A substitutional gold impurity at the hafnium site in HZO (Pc) (ferroelectric orthorhombic phase with alternating (001) planes of Hf and Zr, q = -1) was studied in r2SCAN, where its q<sub>Bader</sub>(Zr) for one atom 3.3 Å from the defect center equals 2.65 e, its q<sub>Bader</sub>(Zr) for one atom 3.4 Å from the defect center equals 2.67 e, its Zr Bader charge (mean of 2 atoms, 3.5 Å from defect centre) equals 2.66 e, its q<sub>Bader</sub>(O) for one atom 3.6 Å from the defect center equals -1.32 e, its Hf Bader charge (mean of 2 atoms, 3.6 Å from defect centre) equals 2.65 e and its q<sub>Bader</sub>(Hf) for one atom 3.7 Å from the defect center equals 2.65 e.
A Zr atom (bonded to 4 N) of gaseous tetrakis(ethylmethylamido)zirconium (Zr(NEtMe)4) (isolated-molecule calculation) was studied in r2SCAN on r2SCAN+rVV10 geometries, where its Zr Bader charge (ground state) equals 2.33 e and its Bader charge of Zr with the core hole (hole charge included) equals 2.23 e.
A defect pair of hydrogen in an interstitial position and a substitutional carbon impurity at the oxygen site in monoclinic zirconia (charge +1, on the O site with 3 Zr at 2.05 to 2.16 Å, atom: Zr with 6 O at 2.08 to 2.23 Å and 1 C at 2.20 Å, 2.2 Å from the defect) was studied in r2SCAN, where its net Bader charge on Zr in the ground state equals 2.50 e and its Δq<sub>Bader</sub>(Zr) relative to the pristine bulk equals -0.16 e.
Within r2SCAN on r2SCAN+rVV10 geometries, a Zr atom (bonded to 4 O) of gaseous tetramethoxozirconium (Zr(OMe)4) (isolated-molecule calculation) is found to have a Zr Bader charge (ground state) of 2.60 e and a Bader charge of Zr with the core hole (hole charge included) of 2.66 e.